Computed values

Within rev-vdW-DF2, the reaction Ir(CH2CHCH2)(CO)2* → Ir(CO)2* + CH2CHCH2* on Ir(100) is found to have a Ir-C distance in the transition state (breaking bond) of 3.09 Å, a magnitude of the transition state's imaginary frequency (rigid slab) of 64 cm-1, a net Bader charge on the adsorbate in the transition state of -0.17 e and a zero-point correction to the forward barrier of -0.07 eV.